First-principles data

At the r²SCAN with spin–orbit coupling level, Y4Ti3SnO14 (R-3m) shows a spin-splitting energy ΔE (VB) of 0.00 meV, a spin-splitting coefficient αVB of 0.00 eV Å, a spin-orbit-induced spin splitting in the conduction band of 0.00 meV and a spin-splitting strength α in the conduction band of 0.00 eV Å.

According to r²SCAN with spin–orbit coupling, ScSeCl (Pmmn) has a spin-splitting energy ΔE (VB) of 0.00 meV, a spin-splitting coefficient αVB of 0.00 eV Å, a spin-orbit-induced spin splitting in the conduction band of 0.00 meV and a spin-splitting strength α in the conduction band of 0.00 eV Å.

According to r²SCAN with spin–orbit coupling, Tl6BrCl5 (C2/m) has a spin-splitting energy ΔE (VB) of 0.00 meV, a spin-splitting coefficient αVB of 0.00 eV Å, a spin-orbit-induced spin splitting in the conduction band of 0.00 meV and a spin-splitting strength α in the conduction band of 0.00 eV Å.

According to r²SCAN with spin–orbit coupling, K3SbSeS3 (R3c) has a spin-splitting energy ΔE (VB) of 0.00 meV and a spin-orbit-induced spin splitting in the conduction band of 0.00 meV.

According to r²SCAN with spin–orbit coupling, C6H6AgClO4 (Cmcm) has a spin-splitting energy ΔE (VB) of 0.00 meV, a spin-splitting coefficient αVB of 0.00 eV Å, a spin-orbit-induced spin splitting in the conduction band of 0.00 meV and a spin-splitting strength α in the conduction band of 0.00 eV Å.

According to r²SCAN with spin–orbit coupling, Ba2Cu2Te2S (C2/m) has a spin-splitting energy ΔE (VB) of 0.00 meV, a spin-splitting coefficient αVB of 0.00 eV Å, a spin-orbit-induced spin splitting in the conduction band of 0.00 meV and a spin-splitting strength α in the conduction band of 0.00 eV Å.

At the r²SCAN with spin–orbit coupling level, InAsSe (Pnma) shows a spin-splitting energy ΔE (VB) of 0.00 meV, a spin-splitting coefficient αVB of 0.00 eV Å, a spin-orbit-induced spin splitting in the conduction band of 0.00 meV and a spin-splitting strength α in the conduction band of 0.00 eV Å.

According to r²SCAN with spin–orbit coupling, Rb6CaI8 (R-3) has a spin-splitting energy ΔE (VB) of 0.00 meV, a spin-splitting coefficient αVB of 0.00 eV Å, a spin-orbit-induced spin splitting in the conduction band of 0.00 meV and a spin-splitting strength α in the conduction band of 0.00 eV Å.